Simulation summary

At the r2SCAN+rVV10 level, the etch step (*Ge)2(*GeH)Si(OH) + H2O(g) + H2O(g) → (*Ge)(*GeH)Si(OH)2 + *GeH + H2O(g) (H2O breaking the Si-Ge back bond, with a second H2O as the proton's relay) on slab of Si₀.₅Ge₀.₅(100) with OH and H bonded to the Si and Ge atoms of each dimer, respectively, on alternating sides of the row (at the Si that starts bonded to O at 1.66, Ge at 2.39, Ge at 2.39 and Ge at 2.46 Å, whose 2.39 Å bond breaks, 1.22 nm² cell) (remark: one random arrangement of the alloy) shows a change Δp in the outward component of the cell's electric dipole moment from the starting surface to the activated complex of 0.37 e Å, a partial atomic charge (Hirshfeld) of the reacting Ge in the transition structure of -0.08 e, a partial atomic charge (Hirshfeld) of the reacting Si in the transition structure of 0.29 e and a change in supercell dipole along the outward surface normal, from the pre-reaction surface to the post-reaction surface free of gaseous products of 0.07 e Å.

According to transition-state theory on r2SCAN+rVV10, the reaction Si-H* + AlMe2Cl → Si-Me* + AlHMeCl (ligand's swap with surface hydrogen) on Si(100)-(2×1):H (one H per dimer atom) (1.18 nm² cell) (remark: not checked against measurements) has a log10 of the first-order rate constant in s⁻¹ for barrier crossing from the adsorbed state at 300 °C of 1.7 and a log10 of the first-order rate constant in s⁻¹ for barrier crossing from the adsorbed state at 400 °C of 3.1.

According to r2SCAN meta-GGA, an O atom (neighbours Ga at 1.88 Å (which has 5 O), Ga at 1.88 Å (4 O), In at 2.15 Å (6 O), Zn at 2.33 Å (5 O)) in amorphous In-Ga-Zn-O (In:Ga:Zn = 2:3:1) (defect-free, quenched sample 6) (remark: not checked against measurements; a learned potential made the glass) has an initial-state oxygen 1s core-electron binding energy minus its mean value in the film without defects of 0.61 eV.

At the r2SCAN+rVV10 level, an isolated Ta adatom on strained Cu(111) (in-plane εxx = εyy = −1.5%) shows a nearest Cu neighbor distance in the transition-state geometry of the most favorable hop of 2.40 angstrom, a vertical distance above the clean surface's outermost atom at the saddle of the minimum-barrier hop of 1.85 angstrom, a q_Bader(TS), lowest-barrier hop of 0.66 e and an adatom spin moment magnitude (Hirshfeld) at the lowest-barrier hopping saddle point of 2.04 μB.

At the DD-PBE0 on HSE06 geometries level, a Ga-for-Al substitution complexed with a C-for-Al substitution in sapphire (alumina) (charge +3, spin 1, about C1 symmetry, nucleus: Al with 6 O at 1.82 to 1.99 Å, 1.88 Å from the atom with the most spin) shows a ²⁷Al quadrupolar coupling constant of -2.74 MHz and an integrated spin magnetization in the atom's Voronoi volume of -0.009 electrons.

According to ωB97M-V/SMD//B3LYP-D4, the fourth transition state in the aqueous cleavage of the Si-O bond of SiF3-OTi(OH)3 (a cluster model of a silicate of Ti) by F⁻ (3 further explicit waters, etchant at 1 mol/L, associative path; at this point: Si-O breaks) has a Wiberg bond order between the central Si and the leaving O of 0.10, an IAO charge on the central Si atom of 2.02 e and an IAO charge on the leaving O of -0.71 e.

At the r2SCAN+rVV10 level, the reaction NH3(g) + CH3* → NH2* + CH4(g) (exchange with a surface group; the molecule's H atom bonds to the surface group's C atom, and the rest of the molecule stays on the surface) at a surface Ga atom on otherwise clean (101̄0)-oriented In₀.₂₅Ga₀.₇₅N surface (a neighbouring N bears H, 1.39 nm² cell) (remark: not checked against measurements; a higher saddle may lie on the way; one random arrangement of the alloy; the barrier may be largely the molecule's release from another site; the saddle covers only a later part of the step) shows an activation energy from the adsorbed state of 1.53 eV and a transition state energy with respect to the isolated reactants of -0.06 eV.

At the PBEsol on rescaled r2SCAN geometries level, a free-standing (0001) slab, 0.65 nm thick, of osmium in #194 (3 atomic layers, with 7.7 N atoms/nm² adsorbed in an ordered layer on the top face) (remark: not checked against measurements) shows an adsorption energy per N atom relative to ½ N₂ (negative = bound, no ZPE) of -0.57 eV.

According to RPBE//rev-vdW-DF2, the reaction Hf(NH2)Cp2Cl* → Hf(HCl)Cp2(NH)* on Hf/N-terminated HfN(100) (remark: the barrier may be far too high, as the path may not begin at the reactant's lowest pose; the path's real top is probably higher; probably too high; only an estimate, as no saddle converged; a reactant or product has no intact minimum) has an energy barrier for the surface reaction from the adsorbed initial state of 3.14 eV.

At the HSE06 ΔSCF on r2SCAN geometries level, an O atom (neighbours In at 2.11 Å (which has 6 O), In at 2.11 Å (5 O), In at 2.15 Å (6 O); 2.52 Å from the defect) at an O vacancy holding one H (charge -1; as H on metal; the missing O was bonded to 2 In and 2 Zn; nearest metals Zn at 1.8 Å, Zn at 2.0 Å, In at 2.1 Å, In at 2.6 Å and Zn at 3.8 Å) in amorphous InGaZnO₄ (remark: not checked against measurements; a learned potential made the glass; it may ionize in a larger cell; metals trap two of the electrons, and in HSE06 such forms are almost never as stable as charge +1; without the cell's charged background, about 0.2 eV higher per unit of positive charge) shows an O 1s chemical shift in binding energy, referenced to the average of all O sites in the defect-free film of -1.01 eV.

According to r2SCAN meta-GGA, a Tc-for-Zr substitution in m-zirconia (net spin 1 μB at charge +2 and 2 μB at charge +1) (remark: such values missed their lab check) has a lattice relaxation energy in charge state +2, starting from the relaxed structure of charge state +1 of 0.78 eV, a Huang–Rhys factor in charge state +2, starting from the geometry of charge state +1 of 17, a 1D effective phonon energy ħΩ, charge +2, +2/+1 CCD of 38 meV, a lattice relaxation energy in charge state +1, starting from the relaxed structure of charge state +2 of 0.87 eV, a Huang–Rhys factor in charge state +1, starting from the geometry of charge state +2 of 19 and a 1D effective phonon energy ħΩ, charge +1, +2/+1 CCD of 39 meV.

At the ωB97M-V//ωB97X-D3(BJ) level, the protolytic elimination of HF from NbF₅ + PH₃ to form Nb(PH₂)F₄ in the gas phase (remark: this method missed its lab check on transition metals' reaction enthalpies) shows a H(products) − H(reactants) at 298 K of 121.0 kJ mol⁻¹, a Gibbs free energy change for the reaction at 100 °C and 1 bar of 118.7 kJ mol⁻¹, a Gibbs free energy change for the reaction at 200 °C and 1 bar of 117.6 kJ mol⁻¹, a Gibbs free energy change for the reaction at 300 °C and 1 bar of 116.3 kJ mol⁻¹ and a Gibbs free energy change for the reaction at 400 °C and 1 bar of 114.9 kJ mol⁻¹.

According to r2SCAN meta-GGA, an O atom (bonded to 1 In, 1 Ga and 1 Zn; 3.29 Å from the defect) at interstitial H (charge +1; as a hydroxyl; nearest metals Ga at 2.3 Å, In at 2.6 Å, Ga at 2.8 Å, Ga at 2.8 Å and Ga at 2.9 Å) in amorphous In-Ga-Zn-O (In:Ga:Zn = 1:2:1) (remark: not checked against measurements; a learned potential made the glass; without the cell's charged background, about 0.2 eV higher per unit of positive charge; with the core hole its sign may differ) has an initial-state oxygen 1s core-electron binding energy minus its mean value in the film without defects of -0.01 eV and a ΔEB(O 1s, initial state) with respect to the same site in the defect-free cell of 0.14 eV.

At the RPBE//rev-vdW-DF2 level, SiH₄* → SiH₃* + H* on CoSi₂(111), Si-terminated, 1.8 PF₃ nm⁻² precoverage (1.12 nm² cell) (remark: the reactant is unbound in this method, so this means little) shows an energy barrier for the surface reaction from the adsorbed initial state of 0.65 eV.

According to PBEsol ΔSCF on r2SCAN+rVV10 geometries, a C atom (in C2H3O2; bonded to 2 O and C) of the adsorbed product of the step OH* + AcOH → OAc* + H2O on bixbyite-phase In₂O₃(111) after hydroxylation, with 3.4 OH/nm² in bridging positions (coverage 0.56 per nm²) (remark: not checked against measurements; the product may have lower forms; less sure, as electrons probably drifted into a level that the hole pulls down) has a ΔEB(C 1s) relative to C coordinated by 2 O and one C in AcOH gas of -2.33 eV.

According to r2SCAN meta-GGA, the V_Si–I complex in titanium monosilicide in #62 (I next to 7 Ti and 3 Si, including the vacancy's formation, I taken from HI with release of H2, removed Si referred to the pure element) (remark: not checked against measurements) has a solution energy without ZPE correction of 4.51 eV and a heat of solution with zero-point correction of 4.54 eV.

At the DFT (PBEsol) level, the band of the O-H stretch of weakly hydrogen-bonded OH bonded to Al (one mode per cell) at the reacting site after the step O-H* + Hf(NMe2)4 → O-Hf(NMe2)3* + HNMe2 on AlN(10-10), with one OH on each top Al and one H on each top N (0.9 nm² cell) (remark: not checked against measurements; the product may have lower forms) shows an integrated IR absorption intensity per cell, polarised along the surface normal of 43 km/mol.

At the RPBE on rescaled r2SCAN geometries level, an unsupported nanowire of diameter 0.45 nm with its axis along [100], made of diplatinum silicide in #139 (4 atoms per repeat, as Pt2Si2, 300 K, current along the wire) (remark: not checked against measurements) shows a ballistic conductance at E − EF = -0.2 eV of 2.26 G₀, a ballistic conductance at E − EF = -0.1 eV of 1.11 G₀, a ballistic conductance at E − EF = +0.1 eV of 1.43 G₀ and a ballistic conductance at E − EF = +0.2 eV of 1.98 G₀.

At the r2SCAN+rVV10 level, the reaction P-O + CH3OH → P-OCH3 + H-O of one molecule with one P-O bond in phosphorus-doped oxide (PSG) with 1 P per 8 Si (Si₃₂P₄O₇₄ cell) (at one 1.56 Å bond picked as typical, with the attacked P bonded to 4 O, and the leaving O to 1 P and 1 Si at an angle of 144° to the bond, before the molecule comes) (remark: the glass is a bond-switching model) shows a Bader charge on the attacked P atom of 3.77 e and a q_Bader(leaving O) of -1.60 e.

According to RPBE//rev-vdW-DF2, the reaction Cu(P(CH3)3)(Cp)* → Cu(cyclo[CCHCHCHCH])(P(CH3)3)* + H* on Al-terminated θ-CuAl2(001) precovered with 6.6 CH3 per nm² (1.83 nm² cell) (remark: the layer rearranges into a higher form than its reference, and a lower one may exist; it binds differently on the clean surface) has a change in transition-state energy from the clean surface, with both energies relative to the gas of 2.46 eV.

According to r2SCAN meta-GGA, heavily doped GaAs (F-43m) with 1.56% substitution of Ga by Sc ([Sc] = 3.4×10²⁰ cm⁻³) (periodic array of neutral dopants, at the undoped r2SCAN lattice, no spin-orbit coupling) (remark: not checked against measurements) has a ΔEV on doping (host-core aligned) of -0.034 eV, a spectral weight PKm(k) of the valence band edge state of 98 %, a Sc-projected weight of the valence-band edge of 1.7 %, an energy shift of the bottom of the conduction band on doping, with the cores of the host atoms lined up of 0.028 eV, a retained spectral weight at the conduction band minimum (CBM) of 96 % and a proportion of the CBM wavefunction residing on Sc of 0.1 %.

At the transition-state theory on CCSD(T)//PBE0-D3(BJ) level, the gas-phase reaction RhHF2 → RhF + HF (remark: not checked against measurements; a large T1 diagnostic; the program warned about an electronic state) shows a lg(k∞/s⁻¹) at T = 200 °C of 4.3, a lg(k∞/s⁻¹) at T = 300 °C of 5.9 and a lg(k∞/s⁻¹) at T = 400 °C of 7.0.

At the r2SCAN+rVV10 level, the band of the antisymmetric deformation of CH3 bonded to In (4 modes per cell) at the reacting site after the step O-H* + InMe3 → O-InMe2* + CH4 on hydroxylated m-HfO₂(1̄11) surface (OH coverage: 2.3 nm⁻² terminal, 2.3 nm⁻² bridging) (1.3 nm² cell) (remark: such values missed their lab check in r2SCAN+rVV10; noisy force constants; the product may have lower forms) shows a minimum harmonic wavenumber among the band's modes of 1422 cm^-1 and a max. harmonic freq. in the band of 1456 cm^-1.

According to LAK on r2SCAN geometries, an In atom (bonded to 5 O; 3.63 Å from the defect) at interstitial H (charge -1; as H on metal; nearest metals In at 1.8 Å, Ga at 2.5 Å, Ga at 2.8 Å, Ga at 2.9 Å and Ga at 3.0 Å) in non-crystalline In-Ga oxide of metal composition In:Ga = 2:1 (remark: such values missed their lab check, which had only other elements; a learned potential made the glass; usually not the lowest form at this charge; includes a lasting rearrangement of the glass) has a ¹¹⁵In quadrupolar coupling constant C_Q of 205 MHz.

According to rev-vdW-DF2, the band of the bend of CH bonded to two C and Ru (the 6th highest in wavenumber of 6 such; 3 modes per cell) at the reacting site before the step C5H5* → C5H4* + H* (earlier: Cp is adsorbed alone) on Ru(0001) (clean) (1.0 nm² cell) (remark: not checked against measurements) has an integrated IR absorption intensity per cell, polarised along the surface normal of 14 km/mol.

According to r2SCAN meta-GGA, V_N near the a-Al₂O₃/a-Si₃N₄ interface (3.1 Å into the amorphous Si3N4 from interface 2, at a site bonded to 3 Si) (remark: one site in one model; one charge is only metastable; the glass itself may hold the carrier; the carrier is trapped on other atoms nearby; the same calculation in HSE06 missed its lab check) has a +3/+2 CTL referenced to the VBM of amorphous Si₃N₄ of -0.28 eV.

At the r2SCAN+rVV10//rev-vdW-DF2 level, the reaction 1/2 [RuF5]2(g) + 6 Al(CH3)3(g) → RuAl(s) + 5 Al(CH3)2F(g) + 8 CH3(g) (remark: this method missed its lab check, putting depositions too far uphill) shows an electronic reaction energy ΔEr of 1.37 eV, a reaction Gibbs energy at 200 °C with all gaseous species at partial pressures of 1 bar of -3.73 eV, a reaction Gibbs energy at 300 °C with all gaseous species at partial pressures of 1 bar of -4.65 eV and a reaction Gibbs energy at 400 °C with all gaseous species at partial pressures of 1 bar of -5.56 eV.

According to HSE06 on r2SCAN geometries, an In atom (neighbours O at 2.07, 2.15, 2.21 and 2.34 Å; nearest metal In at 3.02 Å; 2.2 Å from the defect) with the most spin in its sphere at an O vacancy holding one H (charge 0; as H on metal; the missing O was bonded to 1 In and 3 Zn; nearest metals Zn at 2.0 Å, Zn at 2.0 Å, In at 2.2 Å, Zn at 2.8 Å and In at 3.0 Å) in amorphous In-Ga-Zn-O (In:Ga:Zn = 3:1:1) (remark: not checked against measurements; a learned potential made the glass; it may ionize in a larger cell; this method's Ga and In couplings were 30 to 70% too small in two measured radicals; the isotropic part lacks core polarization; this form is never the stable one in HSE06) has an isotropic hyperfine parameter a for In-115 of 2367 MHz, a smallest-magnitude principal value of the ¹¹⁵In hyperfine tensor of 2309 MHz, a principal ¹¹⁵In hyperfine coupling constant of intermediate magnitude of 2314 MHz and a strongest principal hyperfine coupling to the indium-115 nucleus of 2477 MHz.

According to DFT (PBEsol), the band of the O-H stretch of OH bonded to Hf (the higher in wavenumber of 2 such; one mode per cell) at the reacting site after the step O-HfCl2(OH)* + H2O → O-HfCl(OH)2* + HCl (earlier: HfCl4 binds at O-H and loses Cl as HCl, then H2O replaces the grafted group's Cl with OH, releasing HCl) on (101)-oriented alpha-cristobalite SiO₂ with 4.9 Q3 Si-OH surface sites per nm² (1.6 nm² cell) (remark: not checked against measurements; the product may have lower forms) has an integrated IR absorption intensity per cell, polarised along the surface normal of 100 km/mol.

According to HSE06 on r2SCAN geometries, a Zn atom (bonded to 4 O; 3.19 Å from the defect) at interstitial H (charge -1; as a hydroxyl; nearest metals Ga at 2.5 Å, Ga at 2.5 Å, Ga at 2.6 Å, Ga at 3.0 Å and Ga at 3.1 Å) in amorphous Ga-Zn oxide (Ga:Zn = 2:1) (remark: such values missed their lab check; a learned potential made the glass; metals trap two of the electrons; includes a lasting rearrangement of the glass) has a ⁶⁷Zn NMR quadrupolar coupling parameter C_Q of 16.3 MHz.

According to r2SCAN-D4/SMD//B3LYP-D4, H₂O₂-mediated In-N cleavage of cluster InF₂(H₂O)-NHIn(OH)₂(H₂O) (modelling InN) in aqueous solution, O-O bond kept (3 further explicit waters, etchant at 1 mol/L, an alternative to the lowest path found, a path on which the metal first binds the new group) (remark: this method missed its lab check; the metal has fewer neighbors than in many solids, so may react far more easily than its film; the metal may hold too few waters; ωB97M-V's barriers on metals are below measured ones; forms with a further bridge, which can be much lower, were left out) has a Gibbs energy of activation at 25 °C taken as the largest increase from the reactants or any preceding minimum of 65.4 kJ mol⁻¹.

At the r2SCAN on r2SCAN+rVV10 geometries level, intact adsorbed AlMe2(OiPr) on clean MgO(100) (coverage 0.71 per nm²) shows a change in vacuum level on adsorption (after minus before) of 0.23 eV.